Relaxed structures from a DFT study of an interstitial O2 molecule in amorphous In-Ga-Zn oxide (In:Ga:Zn = 2:1:3)

They can include metastable forms and reference structures, such as a clean host or a free molecule. Learned potentials proposed many of the starting structures, and made any amorphous part.

A periodic cell (Ga12In24O92Zn36, net moment 2 μB), relaxed in r2SCAN:
164
Lattice="12.6289 0 0 0 12.6289 0 0 0 12.6289" pbc="T T T"
O 8.426 2.649 0.069
O 5.037 0.551 0.305
O 3.306 2.906 0.488
O 10.285 4.909 0.495
Zn 4.222 5.48 0.453
Zn 11.839 11.892 0.51
O 5.791 4.249 0.559
O 0.212 6.973 0.702
O 0.678 0.56 0.827
O 0.548 3.718 0.817
O 7.57 7.194 0.777
O 8.683 10.33 0.753
Zn 11.8 8.712 1.074
In 6.632 11.367 1.059
Zn 9.159 1.29 1.157
Zn 8.919 5.937 1.571
O 1.958 10.168 1.745
Zn 1.394 2.221 1.753
In 1.406 5.581 1.799
In 11.387 3.714 1.911
Zn 1.715 12.059 2.038
Zn 4.498 0.979 2.069
O 6.128 2.189 2.23
O 4.884 6.133 2.191
In 5.952 7.905 2.161
O 10.913 11.776 2.24
O 8.145 12.617 2.253
Ga 6.141 4.124 2.406
Ga 9.235 11.069 2.383
O 6.754 9.794 2.583
O 2.758 1.159 2.747
O 10.031 2.298 2.69
O 7.864 4.696 2.839
O 5.499 12.081 2.799
O 9.718 6.857 3.03
Ga 2.45 8.929 3.047
O 11.798 8.862 2.964
O 2.541 4.212 3.062
O 12.376 5.131 3.117
O 2.193 7.09 3.133
O 4.275 9.011 3.149
O 0.078 2.4 3.198
Zn 11.625 6.877 3.333
In 11.503 0.743 3.442
O 0.601 12.097 3.651
In 6.787 0.83 3.834
Ga 4.982 10.609 3.777
Zn 8.985 3.399 3.968
O 5.107 4.123 3.982
In 3.793 5.853 4.028
O 9.127 10.275 4.009
Zn 3.759 2.714 4.074
O 6.721 7.539 4.053
Zn 12.596 10.322 4.134
Ga 7.603 9.188 4.311
In 0.964 3.912 4.509
In 8.327 6.221 4.498
Zn 10.492 8.675 4.596
O 3.472 11.404 4.559
In 2.129 0.399 4.744
O 1.593 9.326 4.663
O 4.978 1.417 5.037
O 7.604 2.473 5.019
O 6.114 10.037 5.217
O 9.681 4.681 5.306
O 11.938 6.977 5.288
O 10.926 0.436 5.391
O 2.255 2.386 5.382
O 8.842 8.108 5.435
O 7.834 12.428 5.437
Zn 6.05 3.675 5.645
O 2.118 5.505 5.579
In 1.327 7.485 5.669
O 11.447 10.005 5.697
Zn 9.929 11.338 5.686
O 12.176 3.387 5.947
O 7.162 5.215 5.944
O 4.639 6.402 5.934
Zn 11.389 5.257 6.046
Zn 5.138 8.394 6.034
In 2.718 10.569 6.329
Ga 8.059 1.345 6.442
Ga 11.346 1.84 6.538
O 1.355 12.137 6.484
O 3.338 8.661 6.648
In 6.812 11.175 6.934
Zn 8.667 4.532 7.006
In 4.658 1.228 7.106
O 9.616 2.009 7.122
Zn 6.414 6.499 7.112
O 8.902 10.519 7.134
Zn 1.532 2.469 7.229
O 4.949 3.471 7.293
In 3.522 5.2 7.317
Zn 8.744 8.467 7.346
O 4.654 11.572 7.295
O 6.656 8.463 7.405
Zn 11.884 9.161 7.408
O 6.743 0.861 7.707
O 0.831 7.949 7.663
O 12.494 1.616 8.019
O 11.577 5.445 7.982
O 8.649 6.396 7.962
O 2.933 1.407 8.227
O 1.853 4.167 8.197
O 8.018 3.595 8.513
Zn 2.699 8.537 8.55
In 0.626 12.135 8.482
O 10.474 8.301 8.601
O 2.271 10.648 8.623
O 5.773 5.885 8.82
Ga 10.307 6.473 8.779
O 11.845 10.604 8.759
In 0.769 6.075 8.878
O 2.867 6.604 8.941
Zn 9.101 2.145 8.991
O 7.099 10.923 9.046
Ga 4.048 11.036 8.993
Zn 9.295 10.962 8.954
In 6.085 3.777 9.284
Zn 6.409 9.075 9.267
Zn 2.953 2.873 9.501
O 9.286 0.282 9.647
Zn 12.456 3.047 9.602
O 4.473 9.301 9.567
Zn 7.618 6.348 9.654
In 6.819 0.146 9.932
O 4.698 12.288 10.14
O 4.201 4.093 10.226
Zn 4.284 6.055 10.154
O 10.597 2.648 10.314
O 12.462 0.098 10.415
In 11.539 9.307 10.437
O 6.413 2.08 10.461
O 0.076 4.835 10.534
O 9.919 5.849 10.48
O 0.131 7.532 10.473
O 7.374 8.042 10.566
Ga 10.799 0.802 10.656
O 1.44 2.421 10.699
O 9.62 10.19 10.709
O 7.377 4.846 10.898
In 9.238 4.012 11.377
Zn 4.548 8.773 11.525
Zn 1.283 0.709 11.579
Zn 1.404 4.062 11.723
In 11.519 6.213 11.801
O 4.922 6.871 11.796
Zn 1.588 7.233 11.831
O 2.607 8.792 11.772
Zn 9.066 11.621 11.858
O 2.479 11.776 11.943
Ga 4.314 11.875 11.876
O 7.356 12.444 11.978
O 3.701 2.413 12.054
In 8.624 8.636 12.071
Zn 6.631 5.966 12.223
O 10.599 8.106 12.265
O 10.385 0.363 12.411
O 12.502 10.177 12.368
In 6.411 2.208 12.536
O 2.419 5.56 12.502
Ga 1.744 10.171 12.508
O 5.15 10.345 12.526

A periodic cell (Ga12In24O92Zn36, net moment 2 μB), relaxed in HSE06:
164
Lattice="12.6289 0 0 0 12.6289 0 0 0 12.6289" pbc="T T T"
O 8.435 2.635 0.07
O 5.02 0.585 0.292
O 3.348 2.914 0.541
O 10.294 4.905 0.501
Zn 4.23 5.541 0.468
Zn 11.83 11.892 0.514
O 5.788 4.249 0.569
O 0.196 6.947 0.703
O 0.687 0.535 0.817
O 0.549 3.696 0.83
O 7.572 7.191 0.769
O 8.689 10.329 0.754
Zn 11.808 8.704 1.066
In 6.636 11.351 1.064
Zn 9.173 1.287 1.172
Zn 8.916 5.94 1.578
O 1.961 10.158 1.748
Zn 1.357 2.179 1.771
In 1.401 5.565 1.802
In 11.393 3.713 1.913
Zn 1.714 12.046 2.048
Zn 4.511 0.954 2.076
O 6.134 2.183 2.237
O 4.89 6.163 2.202
In 5.978 7.906 2.184
O 10.887 11.814 2.235
O 8.132 12.617 2.25
Ga 6.147 4.112 2.407
Ga 9.224 11.078 2.385
O 6.784 9.783 2.574
O 2.762 1.144 2.747
O 10.038 2.316 2.694
O 7.856 4.705 2.844
O 5.515 12.067 2.802
O 9.715 6.853 3.037
Ga 2.47 8.915 3.039
O 11.79 8.858 2.96
O 2.527 4.218 3.078
O 12.377 5.118 3.11
O 2.214 7.081 3.099
O 4.291 9.028 3.141
O 0.06 2.389 3.209
Zn 11.621 6.865 3.329
In 11.494 0.74 3.456
O 0.591 12.091 3.652
In 6.782 0.835 3.841
Ga 4.974 10.619 3.792
Zn 8.974 3.414 3.975
O 5.092 4.124 3.964
In 3.782 5.846 4.018
O 9.13 10.295 4.013
Zn 3.748 2.711 4.08
O 6.729 7.561 4.072
Zn 12.618 10.298 4.146
Ga 7.61 9.21 4.317
In 0.954 3.903 4.507
In 8.331 6.242 4.502
Zn 10.496 8.686 4.586
O 3.464 11.409 4.565
In 2.113 0.388 4.739
O 1.612 9.295 4.655
O 4.969 1.41 5.028
O 7.592 2.483 5.023
O 6.122 10.058 5.215
O 9.668 4.698 5.31
O 11.942 6.971 5.275
O 10.937 0.432 5.393
O 2.231 2.367 5.365
O 8.85 8.124 5.427
O 7.806 12.457 5.446
Zn 6.045 3.709 5.632
O 2.097 5.51 5.566
In 1.311 7.478 5.664
O 11.458 9.994 5.704
Zn 9.948 11.329 5.706
O 12.157 3.385 5.926
O 7.152 5.25 5.924
O 4.607 6.397 5.926
Zn 5.151 8.396 6.02
Zn 11.381 5.258 6.051
In 2.745 10.588 6.344
Ga 8.037 1.371 6.456
Ga 11.347 1.839 6.536
O 1.365 12.127 6.482
O 3.364 8.694 6.647
In 6.809 11.204 6.929
Zn 8.638 4.566 7.004
In 4.669 1.246 7.089
O 9.622 1.967 7.127
Zn 6.379 6.487 7.119
O 8.887 10.532 7.141
Zn 1.543 2.448 7.224
O 4.928 3.495 7.264
In 3.49 5.183 7.29
Zn 8.738 8.462 7.338
O 4.662 11.579 7.296
O 6.656 8.448 7.401
Zn 11.896 9.151 7.421
O 6.723 0.865 7.709
O 0.85 7.934 7.65
O 12.504 1.607 8.001
O 11.594 5.473 7.981
O 8.67 6.386 7.973
O 2.962 1.415 8.206
O 1.839 4.161 8.179
O 7.957 3.534 8.433
Zn 2.722 8.526 8.526
In 0.628 12.12 8.472
O 10.473 8.303 8.605
O 2.288 10.667 8.616
O 5.815 5.883 8.842
Ga 10.321 6.478 8.787
O 11.904 10.574 8.78
In 0.776 6.075 8.88
O 2.871 6.585 8.914
Zn 9.103 2.157 8.985
O 7.079 10.942 9.038
Ga 4.059 11.04 8.991
Zn 9.229 10.965 8.976
In 6.087 3.777 9.288
Zn 6.409 9.074 9.258
Zn 2.95 2.88 9.482
Zn 12.466 3.035 9.611
O 4.477 9.308 9.573
O 9.267 0.286 9.66
Zn 7.632 6.355 9.662
In 6.798 0.154 9.942
Zn 4.293 6.037 10.131
O 4.698 12.282 10.148
O 4.215 4.082 10.194
O 10.585 2.649 10.311
O 12.455 0.125 10.383
In 11.533 9.303 10.436
O 6.425 2.084 10.478
O 0.081 4.843 10.531
O 9.942 5.829 10.478
O 0.126 7.531 10.475
Ga 10.786 0.799 10.648
O 7.403 8.062 10.56
O 1.454 2.421 10.704
O 9.629 10.193 10.712
O 7.414 4.836 10.899
In 9.257 4.01 11.406
Zn 4.535 8.778 11.529
Zn 1.276 0.692 11.564
Zn 1.38 4.064 11.732
In 11.517 6.218 11.795
O 4.93 6.87 11.774
Zn 1.577 7.226 11.847
O 2.601 8.78 11.801
Zn 9.052 11.624 11.859
O 2.488 11.767 11.938
Ga 4.322 11.882 11.885
O 7.33 12.419 11.978
O 3.678 2.47 12.104
In 8.629 8.639 12.076
Zn 6.63 5.951 12.217
O 10.595 8.103 12.257
O 10.383 0.356 12.397
O 12.507 10.175 12.371
In 6.429 2.206 12.545
O 2.417 5.551 12.526
Ga 1.747 10.173 12.512
O 5.147 10.354 12.538

A periodic cell (Ga12In24O92Zn36, charge -1, net moment 1 μB), relaxed in r2SCAN:
164
Lattice="12.6289 0 0 0 12.6289 0 0 0 12.6289" pbc="T T T"
O 8.278 2.614 0.01
O 5.176 0.387 0.35
O 10.238 4.888 0.489
Zn 4.19 5.405 0.468
Zn 11.858 11.93 0.51
O 3.233 3.068 0.591
O 5.847 4.346 0.624
O 0.185 6.996 0.709
O 0.691 0.603 0.83
O 0.497 3.807 0.787
O 7.558 7.205 0.776
O 8.761 10.293 0.766
In 6.644 11.351 1.046
Zn 9.069 1.316 1.112
Zn 11.76 8.715 1.067
Zn 8.9 5.944 1.559
Zn 1.493 2.312 1.669
In 1.385 5.62 1.806
O 1.951 10.198 1.769
In 11.393 3.717 1.899
Zn 4.5 0.925 2.036
Zn 1.722 12.108 2.036
In 5.901 7.934 2.142
O 6.116 2.163 2.219
O 4.707 6.278 2.159
O 10.945 11.774 2.249
O 8.158 12.603 2.233
Ga 6.199 4.048 2.427
Ga 9.267 11.066 2.379
O 6.78 9.774 2.549
O 10.029 2.297 2.652
O 2.795 1.178 2.776
O 5.522 12.07 2.849
O 7.892 4.678 2.851
O 9.693 6.861 3.022
O 11.773 8.873 2.96
O 0.128 2.408 3.148
O 2.519 4.255 3.076
O 12.351 5.14 3.131
Ga 2.428 8.963 3.08
O 2.102 7.137 3.219
O 4.251 9.06 3.207
Zn 11.598 6.885 3.322
In 11.52 0.777 3.409
O 0.604 12.113 3.648
In 6.814 0.826 3.82
Ga 4.948 10.649 3.838
O 5.105 4.149 3.94
Zn 3.759 2.714 4.026
Zn 9.039 3.4 3.975
In 3.775 5.874 4.021
O 6.694 7.536 4.035
O 9.127 10.278 4.005
Zn 12.562 10.344 4.112
Ga 7.596 9.186 4.272
In 0.959 3.911 4.506
In 8.301 6.218 4.49
Zn 10.487 8.672 4.621
O 3.47 11.471 4.624
O 1.566 9.38 4.692
In 2.09 0.431 4.758
O 7.647 2.465 4.994
O 5.044 1.503 5.055
O 6.128 10.044 5.214
O 9.675 4.7 5.31
O 11.906 7.003 5.286
O 10.932 0.458 5.362
O 2.271 2.404 5.398
O 8.82 8.106 5.42
O 7.863 12.423 5.428
Zn 6.031 3.624 5.609
O 2.098 5.505 5.596
In 1.309 7.487 5.632
O 11.44 10.021 5.697
Zn 9.921 11.354 5.668
O 12.149 3.392 5.914
O 7.14 5.181 5.928
O 4.621 6.403 5.928
Zn 11.385 5.269 6.043
Zn 5.142 8.398 6.018
In 2.676 10.583 6.346
Ga 8.078 1.343 6.431
Ga 11.36 1.841 6.535
O 1.327 12.165 6.503
O 3.351 8.687 6.633
In 6.829 11.177 6.929
Zn 8.651 4.525 7
In 4.678 1.222 7.107
O 9.629 2.01 7.119
Zn 6.394 6.48 7.084
O 8.915 10.514 7.127
Zn 1.568 2.459 7.265
O 4.952 3.466 7.287
In 3.516 5.185 7.313
Zn 8.739 8.458 7.335
O 4.667 11.578 7.301
O 6.655 8.442 7.396
Zn 11.89 9.16 7.401
O 0.84 7.948 7.64
O 6.768 0.848 7.692
O 12.502 1.628 8.022
O 11.586 5.441 7.978
O 8.651 6.382 7.952
O 2.964 1.393 8.249
O 1.869 4.155 8.211
O 8.028 3.587 8.519
Zn 2.713 8.521 8.524
In 0.62 12.143 8.507
O 10.475 8.284 8.578
O 2.271 10.656 8.619
O 5.765 5.878 8.796
Ga 10.307 6.457 8.778
O 11.852 10.596 8.764
In 0.779 6.06 8.875
O 2.869 6.598 8.929
Zn 9.309 10.956 8.947
Zn 9.11 2.134 8.989
O 7.103 10.901 9.025
Ga 4.054 11.025 8.989
In 6.08 3.767 9.257
Zn 6.404 9.059 9.259
O 9.325 0.273 9.626
Zn 3.01 2.822 9.566
Zn 12.472 3.06 9.642
Zn 7.602 6.335 9.631
O 4.467 9.283 9.554
In 6.831 0.108 9.95
Zn 4.275 6.028 10.148
O 4.228 4.079 10.246
O 4.704 12.242 10.167
O 10.595 2.651 10.328
O 12.485 0.104 10.443
O 6.382 2.045 10.416
In 11.543 9.281 10.431
O 9.926 5.81 10.471
O 0.121 7.519 10.46
O 0.129 4.835 10.554
O 7.377 8.026 10.555
Ga 10.813 0.806 10.661
O 1.452 2.417 10.694
O 9.636 10.154 10.686
O 7.343 4.849 10.891
In 9.186 3.989 11.383
Zn 4.519 8.733 11.517
Zn 1.345 0.733 11.597
Zn 1.508 4.037 11.749
In 11.526 6.165 11.804
O 4.893 6.846 11.783
Zn 1.565 7.247 11.823
O 2.575 8.814 11.757
Zn 9.147 11.57 11.875
Ga 4.329 11.805 11.899
O 7.403 12.263 11.907
O 2.492 11.777 11.991
In 8.621 8.621 12.068
Zn 6.611 6.002 12.209
O 10.593 8.069 12.246
O 3.858 2.336 12.29
O 10.383 0.385 12.418
O 12.486 10.188 12.38
In 6.192 2.325 12.47
O 2.397 5.617 12.509
Ga 1.726 10.178 12.534
O 5.139 10.26 12.555

A periodic cell (Ga12In24O92Zn36, charge -1, net moment 1 μB), relaxed in HSE06:
164
Lattice="12.6289 0 0 0 12.6289 0 0 0 12.6289" pbc="T T T"
O 5.104 0.537 0.265
O 10.261 4.873 0.49
Zn 4.24 5.573 0.485
Zn 11.821 11.902 0.521
O 5.835 4.381 0.634
O 0.188 6.939 0.707
O 0.677 0.537 0.836
O 0.548 3.743 0.784
O 7.578 7.221 0.781
O 8.737 10.292 0.763
O 3.358 2.6 0.942
In 6.603 11.392 1.047
Zn 9.048 1.332 1.121
Zn 11.79 8.686 1.056
Zn 8.922 5.952 1.571
Zn 1.445 2.217 1.713
In 1.4 5.565 1.804
O 1.943 10.168 1.772
In 11.42 3.689 1.874
Zn 4.468 1.026 1.996
Zn 1.714 12.068 2.083
O 6.154 2.189 2.22
O 4.763 6.314 2.2
In 5.946 7.964 2.177
O 10.891 11.791 2.243
O 8.117 12.608 2.224
Ga 6.206 4.063 2.431
Ga 9.218 11.077 2.375
O 10.032 2.311 2.638
O 6.779 9.818 2.559
O 5.472 12.104 2.8
O 2.757 1.071 2.854
O 7.892 4.705 2.855
O 9.716 6.867 3.035
O 11.789 8.845 2.954
O 2.52 4.245 3.112
O 12.364 5.101 3.105
Ga 2.451 8.929 3.068
O 0.092 2.383 3.159
O 2.139 7.104 3.168
O 4.267 9.077 3.19
Zn 11.626 6.851 3.326
In 11.498 0.752 3.415
O 0.563 12.08 3.674
In 6.77 0.84 3.811
Ga 4.944 10.675 3.817
O 5.094 4.147 3.93
Zn 9.026 3.412 3.965
In 3.771 5.862 4.023
O 6.73 7.571 4.048
O 9.126 10.295 4.005
Zn 3.739 2.703 4.064
Zn 12.59 10.293 4.136
Ga 7.599 9.222 4.301
In 0.948 3.889 4.505
In 8.325 6.243 4.492
Zn 10.479 8.675 4.561
O 3.469 11.452 4.645
O 1.595 9.322 4.688
In 2.063 0.392 4.778
O 5.029 1.492 5.047
O 7.635 2.474 4.987
O 6.12 10.07 5.208
O 9.675 4.708 5.305
O 11.935 6.96 5.274
O 10.924 0.442 5.36
O 2.233 2.375 5.391
O 8.836 8.125 5.419
O 7.799 12.441 5.415
Zn 6.045 3.665 5.59
O 2.095 5.499 5.591
In 1.305 7.464 5.646
O 11.441 9.974 5.699
Zn 9.952 11.325 5.687
O 12.138 3.371 5.904
O 7.149 5.223 5.906
O 4.604 6.405 5.925
Zn 5.147 8.418 6.013
Zn 11.389 5.249 6.056
Ga 8.056 1.349 6.416
In 2.701 10.577 6.359
Ga 11.353 1.821 6.532
O 1.321 12.119 6.511
O 3.371 8.701 6.654
In 6.819 11.2 6.924
Zn 8.643 4.561 6.99
In 4.692 1.234 7.089
O 9.623 1.963 7.111
Zn 6.374 6.491 7.073
O 8.9 10.537 7.136
O 4.953 3.493 7.246
Zn 1.554 2.443 7.255
In 3.499 5.168 7.3
Zn 8.75 8.46 7.33
O 4.68 11.585 7.3
O 6.664 8.45 7.389
Zn 11.901 9.136 7.412
O 0.853 7.92 7.64
O 6.756 0.87 7.692
O 12.501 1.598 8.004
O 11.609 5.45 7.988
O 8.686 6.386 7.953
O 2.986 1.4 8.204
O 1.851 4.151 8.19
O 8.018 3.577 8.477
Zn 2.718 8.515 8.521
In 0.616 12.116 8.502
O 10.482 8.282 8.597
O 2.291 10.662 8.619
O 5.829 5.902 8.804
Ga 10.33 6.458 8.786
O 11.92 10.548 8.784
In 0.796 6.046 8.886
O 2.88 6.586 8.909
Zn 9.116 2.14 8.971
O 7.082 10.93 9.022
Ga 4.068 11.029 8.981
Zn 9.225 10.961 8.979
In 6.096 3.781 9.215
Zn 6.415 9.061 9.256
Zn 2.996 2.824 9.523
O 9.282 0.281 9.644
Zn 7.635 6.344 9.629
O 4.483 9.298 9.567
Zn 12.479 3.04 9.666
In 6.799 0.136 9.957
O 4.237 4.101 10.105
Zn 4.317 6.043 10.112
O 4.692 12.263 10.146
O 10.586 2.646 10.327
O 12.445 0.109 10.411
O 6.367 2.077 10.409
In 11.544 9.269 10.432
O 9.963 5.78 10.467
O 0.129 7.503 10.467
O 0.172 4.822 10.57
O 7.419 8.043 10.554
Ga 10.778 0.798 10.66
O 1.469 2.373 10.68
O 9.651 10.163 10.697
O 7.375 4.857 10.896
In 9.199 3.989 11.398
Zn 4.504 8.787 11.527
Zn 1.284 0.69 11.591
Zn 1.565 3.999 11.742
In 11.541 6.152 11.793
O 4.923 6.89 11.751
Zn 1.571 7.217 11.847
O 2.57 8.789 11.799
Zn 9.103 11.575 11.88
Ga 4.314 11.872 11.882
O 7.351 12.246 11.901
O 2.481 11.764 11.956
In 8.643 8.631 12.075
Zn 6.642 6.032 12.193
O 10.601 8.054 12.239
O 10.359 0.374 12.411
In 6.175 2.39 12.445
O 3.72 2.876 12.352
O 12.492 10.171 12.38
O 2.436 5.578 12.547
Ga 1.731 10.177 12.539
O 8.264 2.614 12.617
O 5.099 10.335 12.568

A periodic cell (Ga12In24O92Zn36, charge -2), relaxed in r2SCAN:
164
Lattice="12.6289 0 0 0 12.6289 0 0 0 12.6289" pbc="T T T"
O 8.082 2.743 0.127
O 5.527 8.992 0.249
O 10.319 4.789 0.517
Zn 4.204 5.633 0.535
O 5.689 4.389 0.702
Zn 11.803 11.885 0.695
O 0.119 6.882 0.778
O 7.614 7.056 0.756
O 0.733 0.491 0.939
O 0.629 3.631 0.881
O 9.459 10.068 0.905
O 4.479 11.746 0.853
Zn 8.774 1.276 1.076
Zn 11.329 8.91 1.116
In 6.511 11.355 1.247
Zn 8.924 5.84 1.527
Zn 4.655 0.944 1.794
Zn 1.496 2.185 1.831
O 1.955 10.177 1.757
In 11.453 3.644 1.941
In 1.391 5.601 1.874
In 6.001 8.051 2.129
Zn 1.949 12.072 2.115
O 4.603 6.542 2.163
O 6.233 2.028 2.325
O 8.205 12.504 2.309
Ga 6.285 3.874 2.374
O 10.976 11.694 2.449
Ga 9.26 10.951 2.513
O 10.042 2.256 2.634
O 7.169 9.788 2.566
O 2.924 1.214 2.769
O 7.919 4.616 2.829
O 9.696 6.829 2.954
O 11.727 8.867 2.991
O 2.532 4.268 3.115
Ga 2.499 8.989 3.094
O 5.618 12.114 3.097
O 12.352 5.104 3.17
O 0.151 2.362 3.278
Zn 11.594 6.889 3.268
O 2.109 7.169 3.301
O 4.314 9.227 3.306
In 11.489 0.757 3.465
O 0.664 12.105 3.639
O 5.126 4.12 3.847
Zn 9.097 3.383 3.945
In 6.958 0.807 3.951
Zn 3.843 2.61 4.002
In 3.833 5.862 3.976
O 6.683 7.604 4.069
Zn 12.541 10.349 4.104
Ga 4.88 10.797 4.067
O 9.199 10.3 4.214
In 8.287 6.232 4.399
Ga 7.643 9.225 4.37
In 0.974 3.903 4.579
O 1.6 9.44 4.697
In 1.952 0.474 4.849
Zn 10.554 8.661 4.759
O 3.464 11.649 4.859
O 5.168 1.57 5.128
O 7.781 2.479 5.067
O 9.73 4.742 5.222
O 11.919 7.022 5.265
O 6.163 10.089 5.314
O 11.06 0.448 5.441
O 2.318 2.409 5.458
Zn 6.045 3.548 5.535
O 8.849 8.04 5.458
In 1.321 7.523 5.61
O 7.981 12.491 5.594
O 2.032 5.497 5.651
O 7.104 5.178 5.806
O 11.509 10.029 5.799
Zn 9.95 11.405 5.793
O 4.577 6.412 5.893
O 12.127 3.384 5.978
Zn 11.412 5.291 6.041
Zn 5.156 8.435 6.031
In 2.627 10.598 6.461
Ga 8.078 1.472 6.638
O 1.258 12.17 6.613
Ga 11.389 1.818 6.652
O 3.36 8.697 6.65
Zn 8.668 4.561 6.83
Zn 6.34 6.427 6.99
In 6.871 11.242 7.035
In 4.652 1.092 7.085
O 4.849 3.417 7.187
In 3.479 5.149 7.232
O 8.92 10.461 7.218
Zn 1.643 2.418 7.348
O 9.751 1.609 7.413
O 6.661 8.314 7.45
Zn 8.732 8.416 7.366
O 4.652 11.496 7.41
Zn 11.915 9.133 7.496
O 6.686 0.738 7.738
O 0.881 7.917 7.665
O 7.886 3.22 7.906
O 8.705 6.204 7.943
O 11.641 5.452 7.98
O 12.592 1.66 8.111
O 3.011 1.305 8.317
O 1.99 4.083 8.333
Zn 2.747 8.456 8.531
O 10.436 8.225 8.616
In 0.594 12.106 8.622
O 5.754 5.667 8.682
O 2.275 10.647 8.698
Ga 10.328 6.392 8.816
In 6.109 3.569 8.926
In 0.81 6.009 8.927
O 2.909 6.514 8.936
O 11.86 10.528 8.898
Zn 9.27 10.884 9.039
Zn 8.913 2.081 9.14
O 7.066 10.798 9.13
Ga 4.054 11.018 9.123
Zn 6.423 8.942 9.331
Zn 7.577 6.143 9.519
O 4.465 9.241 9.585
Zn 3.055 2.709 9.654
Zn 12.434 2.938 9.708
O 9.17 0.147 9.805
Zn 4.271 5.68 10.055
O 6.911 2.034 10.201
In 6.909 12.583 10.187
O 4.787 12.23 10.288
O 12.342 0.201 10.447
O 10.457 2.592 10.38
O 4.521 3.719 10.368
O 9.921 5.685 10.479
O 0.114 7.444 10.494
O 7.385 7.757 10.53
In 11.475 9.222 10.541
O 0.089 4.729 10.572
Ga 10.644 0.747 10.774
O 1.51 2.384 10.793
O 9.539 10.121 10.782
O 7.286 4.692 10.859
Zn 4.355 8.541 11.408
In 9.177 3.948 11.498
O 4.803 6.647 11.582
Zn 1.122 0.735 11.684
O 2.314 11.789 11.654
Zn 1.465 4.022 11.794
In 11.506 6.121 11.827
O 2.503 8.804 11.82
Ga 4.012 12.52 11.917
In 6.049 2.836 11.971
Zn 6.627 6.189 11.987
Zn 1.478 7.252 11.971
In 8.51 8.608 12.12
Zn 9.118 11.455 12.13
O 10.534 7.981 12.183
O 7.422 12.396 12.237
O 6.653 9.803 12.373
O 12.434 10.198 12.412
O 4.395 1.618 12.491
Ga 1.692 10.25 12.522
O 10.333 0.367 12.554
O 2.387 5.553 12.563
